Calculated properties

HfMn4Ta (P-6m2, #187) was studied in r²SCAN, where its electron occupation of the 5d subshell per hafnium atom equals 3.2, its DOS-weighted average of E − E_F over occupied Hf 5d states equals -2.14 eV, its electron occupation of the 5d subshell per tantalum atom equals 4.1, its DOS-weighted average of E − E_F over occupied Ta 5d states equals -2.00 eV, its electron occupation of the 3d subshell per manganese atom equals 5.7 and its DOS-weighted average of E − E_F over occupied Mn 3d states equals -2.77 eV.

Cu3O12Pd4Y (Im-3, #204) was studied in r2SCAN+U, where its electron occupation of the 4d subshell per yttrium atom equals 1.1, its DOS-weighted average of E − E_F over occupied Y 4d states equals -4.21 eV, its electron occupation of the 3d subshell per copper atom equals 9.2, its DOS-weighted average of E − E_F over occupied Cu 3d states equals -4.34 eV, its electron occupation of the 4d subshell per palladium atom equals 7.9 and its DOS-weighted average of E − E_F over occupied Pd 4d states equals -4.49 eV.

AuLaPdSi2 (I-4m2, #119) was studied in r²SCAN, where its electron occupation of the 5d subshell per lanthanum atom equals 2.2, its DOS-weighted average of E − E_F over occupied La 5d states equals -2.73 eV, its electron occupation of the 4f subshell per lanthanum atom equals 0.2, its DOS-weighted average of E − E_F over occupied La 4f states equals -2.23 eV, its electron occupation of the 4d subshell per palladium atom equals 9.3 and its DOS-weighted average of E − E_F over occupied Pd 4d states equals -3.42 eV.

Within r²SCAN, Pd3Ag5 (Cmmm) is found to have an electron occupation of the 4d subshell per palladium atom of 9.5, a DOS-weighted average of E − E_F over occupied Pd 4d states of -1.95 eV, an electron occupation of the 4d subshell per silver atom of 9.9 and a DOS-weighted average of E − E_F over occupied Ag 4d states of -4.42 eV.

BaBiCaLaO6 (P-1, #2) was studied in r²SCAN, where its electron occupation of the 6s subshell per bismuth atom equals 1.0, its bismuth 6s band centre (filled states only, valence band top at zero) equals -7.93 eV, its electron occupation of the 6p subshell per bismuth atom equals 1.1, its bismuth 6p band centre (filled states only, valence band top at zero) equals -3.32 eV, its electron occupation of the 2p subshell per oxygen atom equals 5.0 and its oxygen 2p band centre (filled states only, valence band top at zero) equals -1.29 eV.

Within r²SCAN, NiP2SrW (I-4m2, #119) is found to have an electron occupation of the 5d subshell per tungsten atom of 5.4, a DOS-weighted average of E − E_F over occupied W 5d states of -3.02 eV, an electron occupation of the 3d subshell per nickel atom of 8.9, a DOS-weighted average of E − E_F over occupied Ni 3d states of -2.22 eV, an electron occupation of the 3p subshell per phosphorus atom of 3.9 and a DOS-weighted average of E − E_F over occupied P 3p states of -4.34 eV.

Within r2SCAN+rVV10, C14H13N3O6 (P21, #4) is found to have an electron occupation of the 2p subshell per nitrogen atom of 2.6 and a nitrogen 2p band centre (filled states only, valence band top at zero) of -7.39 eV.

Within r²SCAN, Au2GaInY (P4/nmm, #129) is found to have an electron occupation of the 5p subshell per indium atom of 2.4, a DOS-weighted average of E − E_F over occupied In 5p states of -3.39 eV, an electron occupation of the 4s subshell per gallium atom of 1.3, a DOS-weighted average of E − E_F over occupied Ga 4s states of -7.04 eV, an electron occupation of the 4p subshell per gallium atom of 2.6 and a DOS-weighted average of E − E_F over occupied Ga 4p states of -3.30 eV.